DFT results

Rb4Br in P-3m1 by optB86b-vdW -> formation energy per atom -0.68 eV atom⁻¹
Li$_{5}$Zn$_{4}$ intermetallic in P$\bar{3}$m1 by DFT-r2SCAN -> formation energy per atom -0.18 eV atom⁻¹
Na$_{2}$S$_{2}$O$_{5}$ in P2$_{1}$/m by DFT-r2SCAN -> formation energy per atom -1.62 eV atom⁻¹; vs measured: Na2S2O5 (P21/c): formation enthalpy = -1478 kJ/mol, or -1.702 eV/atom
Th$_{2}$Si(P$_{2}$O$_{7}$)$_{3}$ in P$\bar{3}$c1 by DFT-r2SCAN -> formation energy per atom -2.80 eV atom⁻¹
Ge$_{2}$HBr·2H$_{2}$O in Cm by r2SCAN+rVV10 -> formation energy per atom -0.68 eV atom⁻¹
YNbCo$_{2}$Ge$_{2}$Si$_{2}$ in Immm by DFT-r2SCAN -> formation energy per atom -0.61 eV atom⁻¹
SrAg intermetallic in Pnma by r2SCAN+rVV10 -> formation energy per atom -0.26 eV atom⁻¹
MoHg$_{5}$Se$_{2}$ (molybdenum mercury selenide) in P$\bar{3}$m1 by r2SCAN+rVV10 -> formation energy per atom -0.27 eV atom⁻¹
Li$_{15}$Cu$_{8}$Sn$_{6}$ intermetallic in R$\bar{3}$m by DFT-r2SCAN -> formation energy per atom -0.26 eV atom⁻¹
LiCaCu$_{2}$Sb$_{2}$ (lithium calcium copper antimonide) in P$\bar{3}$m1 by DFT-r2SCAN -> formation energy per atom -0.55 eV atom⁻¹
Lu$_{2}$SnI$_{2}$ (lutetium tin iodide) in P$\bar{3}$m1 by r2SCAN+rVV10 -> formation energy per atom -1.16 eV atom⁻¹
NaMgZn$_{3}$P$_{3}$ (sodium magnesium zinc phosphide) in R3m by DFT-PBEsol -> formation energy per atom -0.39 eV atom⁻¹